According to DFT (r2SCAN), interstitial molybdenum (Mo_i) in zircon-type HfSiO4 (in the lowest-energy configuration along its migration path) (remark: the supercell may bias an open shell's anisotropy; not checked against measurements) has a minimum principal component of the elastic dipole tensor, charge state +2, Fermi level at the valence band maximum (positive for expansion) of 12.5 eV, an intermediate principal value of the elastic dipole tensor (positive = expansive) for charge state +2, Fermi level at the VBM of 13.7 eV and a largest principal value of the elastic dipole tensor in charge state +2 with the Fermi level at the VBM (positive for lattice expansion) of 26.8 eV.